Calculated properties

HSE run on monoclinic Li₄SnVO₆ (C2, no. 5) finished: calculated band gap = 2.92 eV
HSE run on K3U2HfS6 (C2/m) finished: calculated band gap = 0.00 eV